Calculated properties

## AlAu5Cu2 (Pbam, orthorhombic)
r2SCAN results
bulk modulus: 152 GPa